First-principles data

HSE predicts that a lanthanum-for-gallium substitution (La_Ga) in Ga7AlAs8 (F-43m, cubic) (ordered alloy, Wyckoff position 4a, coordinated by 4 As at an average distance of 2.46 Å) (remark: a further charge may be stable) has an only stable charge state q of 0.00 e.
HSE predicts that Ir on Bi's site in alpha-Bi2Te3 (remark: this method missed its lab check) has an only stable charge state q of 0.00 e.
DD-RSH-CAM gives a niobium-for-gallium substitution (Nb_Ga) in GaAlSb2 (P-4m2, tetragonal) (ordered alloy) an only stable charge state q of 0.00 e.
HSE gives a calcium-for-zinc substitution (Ca_Zn) in MgZnSe2 (P-4m2, tetragonal) (ordered alloy) an only stable charge state q of 0.00 e.
r2SCAN with HSE06 band edges predicts that a cerium-for-titanium substitution (Ce_Ti) in rhombohedral barium titanium oxide (R3m, rhombohedral) (remark: not checked against measurements) has an only stable charge state q of 0.00 e.
r2SCAN with HSE06 band edges gives interstitial argon (Ar_i) in hexagonal indium(III) nitride (remark: a lower state may be missing; this method missed its lab check) an only stable charge state q of 0.00 e.